Simulation summary

crystal	space group	system	method	result
cadmium telluride (CdTe)	-	(110) face, 11.7 Å slab	DFT-PBE	⟨d_NN⟩ 2.827 Å; slab thickness between the outermost nuclei 9.781 Å; smallest interatomic separation 2.804 Å
iron nickel chromium oxide (FeNiCr2O8)	-	two-dimensional crystal	DFT-PBEsol	⟨d_NN⟩ 1.875 Å; geometric thickness (center to center of the outermost atoms) 1.921 Å; lattice parameter a 5.670 Å; b-axis lattice constant 9.782 Å; mean bond length at the Ni site for 6-fold coordination 1.887 Å; mean bond length at the Fe site for 6-fold coordination 1.873 Å
rhombohedral scandium indium oxide (ScInO3)	R3c	(11-20) face, 10.8 Å slab	DFT-r2SCAN	⟨d_NN⟩ 2.057 Å; slab thickness between the outermost nuclei 10.09 Å; smallest interatomic separation 1.920 Å
cubic ruthenium phosphide (Ru2P)	Fm-3m	(111) face, 15.8 Å slab	DFT-r2SCAN	⟨d_NN⟩ 2.375 Å; slab thickness between the outermost nuclei 14.15 Å; smallest interatomic separation 2.366 Å